ωB97X-D3(BJ) predicts that the product complex of the gas-phase reaction Ru(dmpd)2 + Si(NH2)4 → Ru(dmpd)(NH2) + Si(NH2)3(CH(C(CH2)(CH3))2) (singlet; second reactant: a molecular model of an amino group; surface modeled: silicon nitride; dmpd: 2,4-dimethylpentadienyl) has a Mayer bond order for the additional inter-reactant Ru-Si bond of 0.21 and a Hirshfeld charge of the first reactant fragment of 0.00 e.